{"compound": "triclinic ZrSnS3Se", "space_group": "P1, no. 1", "system": "In_Sn defect (5-fold site), 1 in 4", "method": "HSE06", "remark": "doubtful: it includes the strain energy of another functional's geometry", "substitution energy [eV]": 0.64}
{"compound": "tetragonal Ta5Ru3", "space_group": "P4/mmm, no. 123", "system": "Sc_Ta defect (site 3 of 3), 1 in 20", "method": "PBEsol", "substitution energy [eV]": -0.65}